r2SCAN on HSE06 geometries gives the Sn-vacancy pair (Sn_Ge–Vac_Si) in zinc-blende Si0.5Ge0.5 in F-43m (an ordered alloy, charge -1, spin 1/2, about Cs symmetry, nucleus: Si with 4 Ge at 2.39 to 2.41 Å, 2.41 Å from the atom with the most spin, mean of 2 alike) (remark: sensitive to the k-mesh; the isotropic part lacks core polarization) a ²⁹Si Fermi contact term of -9.90 MHz and a b(²⁹Si) (A∥ = a + 2b) of -4.21 MHz.